Task: estimate the r²SCAN result for Mg5Ga2 in contact with SiGe(100).
Answer: interface energy 0.61 J/m²

Q: What does r²SCAN give for ScB2 in contact with AlGaN2(000-1)?
A: The interface energy is -1.03 J/m².

Task: estimate the r²SCAN result for ScPt in contact with GaN(10-10).
Answer: interface energy -0.27 J/m²

Task: estimate the r²SCAN result for W on 3C-SiC(110).
Answer: interface energy 2.74 J/m²

Q: What does r²SCAN give for BePd in contact with GaN(000-1)?
A: The interface energy is 0.93 J/m².

Task: estimate the r²SCAN result for Zr3Si2 in contact with Si(100), with As segregated at the interface.
Answer: interface energy 0.80 J/m²

Q: What does r²SCAN give for VSi2 in contact with InP(100)?
A: The interface energy is 1.52 J/m².

Q: What does r²SCAN give for Ir on 3C-SiC(110)?
A: The interface energy is 1.48 J/m².

Task: estimate the r²SCAN result for CoAl in contact with GaN(10-10).
Answer: interface energy 2.03 J/m²

Q: What does r²SCAN give for Er3Si5 in contact with Si(110), with Ir segregated at the interface?
A: The interface energy is -0.16 J/m².

Task: estimate the r²SCAN result for PtGe in contact with CdZnTe2(001).
Answer: interface energy 0.83 J/m²

Q: What does r²SCAN give for PtTe2 in contact with GaP(110)?
A: The interface energy is 0.46 J/m².

Task: estimate the r²SCAN result for Pt in contact with ZnO(10-10).
Answer: interface energy 1.57 J/m²

Q: What does r²SCAN give for Ta5Si3 in contact with Si(100), with In segregated at the interface?
A: The interface energy is 1.63 J/m².

Q: What does r²SCAN give for TaNi2Ga in contact with ZnO(0001)?
A: The interface energy is -0.80 J/m².

Task: estimate the r²SCAN result for Nb3Te in contact with Ge(111).
Answer: interface energy 0.53 J/m²

Q: What does r²SCAN give for V2H in contact with 6H-SiC(000-1)?
A: The interface energy is 1.20 J/m².

Task: estimate the r²SCAN result for AuIn2 on Si(001).
Answer: interface energy 0.76 J/m²

Q: What does r²SCAN give for Nb4N5 in contact with SiGe(100)?
A: The interface energy is 1.66 J/m².

Q: What does r²SCAN give for Pb on c-BN(110)?
A: The interface energy is 3.27 J/m².

Task: estimate the r²SCAN result for Sc2Pt in contact with InAlAs2(001).
Answer: interface energy -0.26 J/m²

Q: What does r²SCAN give for Ta2B in contact with InGaP2(110)?
A: The interface energy is 0.96 J/m².

Task: estimate the r²SCAN result for ZrNi3 in contact with Si(110).
Answer: interface energy -0.44 J/m²

Task: estimate the r²SCAN result for HfGe in contact with ZnO(10-10).
Answer: interface energy -1.91 J/m²